Calculated properties

Cu2 Zn1 Zr5 [I4/mmm]; r2SCAN; formation energy -0.10 eV per atom
Ca1 Lu2 O4 [Fd-3m]; r2SCAN; shear modulus (Hill average) 50.79 GPa; Young's modulus (Hill average) 134.5 GPa; elastic constant C11 173.2 GPa; elastic constant C12 104.0 GPa; elastic constant C44 65.74 GPa